First-principles data

Crystal; Space group; System; Theory; Remark; Surface energy [J/m2]
Ti2GeN4; Fd-3m; (310) surface plane; r2SCAN; -; 1.75
FeRuGa6; Cmmm; (111) surface plane, spin polarisation off; r2SCAN; may be polar; 1.59